compound	system	theory	remark	BDE(0 K) [eV]
loss of CO from Ni(CO)$_2$(OH$_2$) to give Ni(CO)(OH$_2$) in the gas phase	-	r2SCAN-D4//ωB97X-D3(BJ)	not checked against measurements	1.64
cleavage of the SiOF–F bond in gas-phase SiOF$_2$	-	B2GP-PLYP-D3(BJ)//ωB97X-D3(BJ)	not checked against measurements	6.13
gas-phase dissociation tmeda → CH3NCH2CH2N(CH3)2 + CH3	parent molecule: tetramethylethylenediamine	CCSD(T)//ωB97X-D3(BJ)	not checked against measurements	3.27
cleavage of the SiH$_2$F–Cl bond in gas-phase SiH$_2$FCl	-	r2SCAN-D4//ωB97X-D3(BJ)	not checked against measurements	4.79